Computed values

Compound & Symmetry & System & Functional & Remark & Energy relative to the I$\bar{4}$2d phase [meV atom⁻¹] \\
\hline
SiO$_2$ & I4$_1$/amd & - & DFT (r2SCAN) & - & 211.5 \\
silver indium selenide AgInSe$_2$ & I4$_1$/amd & - & r2SCAN+D3(BJ) & doubtful: it includes the strain energy of another functional's geometry & 53.86 \\
copper indium sulfide CuInS$_2$ & R3m & - & PET-MAD-S 1.6+D3(BJ) (machine-learned potential) & - & 64.95 \\
CuPt-ordered In2SbAs & R3m & - & PET-MAD-S 1.6 (machine-learned potential) & - & 9.08 \\
lithium silver fluoride LiAgF$_2$ & Pmn2$_1$ & - & SevenNet-0+D3(BJ) (machine-learned potential) & doubtful: it relaxed to a cell whose proportions differ from the given one's by over 8% & -9.31 \\
GeS$_2$ & P4$_2$/nmc & - & RPBE+D3 & - & 23.39 \\
4H-SnS$_2$ & - & - & DFT-PBE & doubtful: it includes the strain energy of another functional's geometry & -63.08 \\
CdSnAs2 & P-4m2 & - & DFT-PBE & doubtful: it includes the strain energy of another functional's geometry & 23.46 \\
chalcopyrite AgGaS$_2$ & I$\bar{4}$2d & initial space group Cc & DFT-PBE & - & -0.010 \\